Calculations on rhombohedral zinc tin antimonide (R3m) (temperature: 300) with scattering in proportion to the density of states in r2SCAN with spin-orbit coupling yield a Seebeck coefficient without doping at 300 K, with scattering in proportion to the density of states of -26 μV/K.
Calculations on cubic Bi₃PbPt₄HfY₃ (P4̄3m) (temperature: 300) with scattering in proportion to the density of states in r2SCAN with spin-orbit coupling yield a Seebeck coefficient without doping at 300 K, with scattering in proportion to the density of states of -7 μV/K.